Calculated properties

crystal, space group, case, method, result
YPd2Sn, Fm-3m, 119Sn Mössbauer spectrum, r2SCAN, isomer shift at Sn nuclei (CaSnO3 or SnO2 standard) 1.57 mm/s; electric quadrupole splitting at the tin nucleus 0.00 mm/s
CuIr2Ni, "P4mm, tetragonal", -, r2SCAN, density of states at the Fermi energy 0.92 per eV per atom
Fe9Se8, P4mm, -, HSE06, theoretical minimum vertical gap between the valence and conduction bands 1.08 eV
Nb2O8PuRb3, "P-3m1, trigonal", -, r2SCAN+U, average volume per atom 19.3 Å³ per atom